Calculations on Cd2P2O7 [C2/m] with r²SCAN yield a net moment of 0.00 μB per atom.

Calculations on CsNiO2 [P-1] with r2SCAN+U yield a net moment of 0.00 μB per atom.